With r2SCAN+D4, we obtain for the (11-20) surface plane of KInO2 (P63/mmc, No. 194) (5.0 Å film) a valence band maximum below the vacuum level of 4.49 eV.
With r²SCAN, we obtain for neutral silicon on the molybdenum site in MoSiC2 (P-4m2, No. 115) (32-atom cell) an average outward movement of the atoms coordinating the defect site of -0.117 Å and a largest atomic shift in the host crystal of 0.127 Å.
Calculations on a neutral oxygen vacancy (next to 2 Sc and 1 Ta) in ScAlTa2O8 (P2/m, No. 10) (24-atom cell) with r²SCAN yield an average outward movement of the atoms coordinating the defect site of 0.079 Å and a largest atomic shift in the host crystal of 0.147 Å.
With r²SCAN, we obtain for gold at the copper position in SrCuGe (P4/nmm, No. 129) (1 in 8) a D(E) averaged from about 0.4 eV below to about 0.4 eV above E_F of 0.487 states/eV per atom.